Si substituting for Rh at the Σ3 (112)[1-10] symmetric tilt grain boundary in RhAl with the CsCl structure, one solute atom per 0.87 nm²; RPBE (remark: not checked against measurements); segregation energy from a substitutional site in bulk RhAl (negative if bound) (most stable site): -1.15 eV